At the DFT-r2SCAN level, Al6N2P2SbAs in P1 shows a volume of 17.9 Å³ per atom.
According to rMS-RPBEl, HfZr2Cu in P4/mmm (-0.8% biaxial strain in the (001) plane) has a theoretical band gap of 0.00 eV.
At the DFT-HSE06 level, Pd5ZnAs in #123 (on the lattice of Pd5ZnP) shows a theoretical band gap of 0.00 eV.
At the optB88-vdW level, CdSn2ZnO4 in #6 shows a volume of 16.0 Å³ per atom.
According to DFT-r2SCAN, Li6AsBi in #187 has a theoretical band gap of 0.63 eV.
According to DFT-HSE06, AgCu2Al4 in #65 has a formation energy of -0.07 eV per atom.
At the DFT-PBEsol level, AlB2-type CrB2 in P6/mmm shows a lowest optical phonon at the zone centre (negative if imaginary) of 429.3 cm⁻¹.
According to PBEsol+DMFT, FeCo3Ni2Zn2N2 in #69 has a largest lasting moment of a d shell in the paramagnet of 1.927 μB and a largest instantaneous moment of a d shell of 2.353 μB.
At the DFT-PBEsol level, Sc5CuS8 in #216 shows a volume of 20.5 Å³ per atom.
According to DFT-PBEsol, Y2GaN3 in #71 has a mean electronic relative permittivity of 9.919 and a long-wavelength refractive index (mean over directions) of 3.149.
According to PET-OMat-S+D3(BJ) (machine-learned potential), MgZn2S3 in #186 has a formation energy of -1.07 eV per atom.
According to DFT (LDA), KBrF2 in #194 has a theoretical smallest direct gap of 2.397 eV.
According to DFT-r2SCAN, Ta2Nb4Mo3W3 in Cm has a density of states within about 0.4 eV of the Fermi level of 0.731 states/eV per atom, a highest zone-centre vibration of the computed cell of 268.2 cm⁻¹ and an energy of mixing from TaNb2Mo3 and TaNb2W3 in the P2/m structure of -0.629 meV/atom.
At the DFT-PBEsol level, MgGeN2 in #122 shows a formation energy of -0.68 eV per atom.
At the PET-OMAD-S (machine-learned potential) level, RbAlSe2 in #140 shows a shear modulus (Hill average) of 15.74 GPa, a Young's modulus (Hill average) of 38.99 GPa, an elastic constant C11 of 43.48 GPa, an elastic constant C12 of 11.36 GPa, an elastic constant C13 of 8.60 GPa and an elastic constant C33 of 88.68 GPa.
According to PET-OMat-S (machine-learned potential), CaSc2Rh3 in #123 has a formation energy of -0.78 eV per atom.